Computed values

formula; case; theory; remark; average length of the stretching bonds [angstrom]
Si(100)-(2×1), with one OH and one H on each dimer, and every OH on the same side of the row; "band of the C-H stretch of CH2 bonded to C and N (the lower in wavenumber of 2 such; one mode per cell) at the reacting site after the step O-H* + Hf(NEtMe)4 → O-Hf(NEtMe)3* + HNEtMe, 1.2 nm² cell"; rev-vdW-DF2; the product may have lower forms; 1.113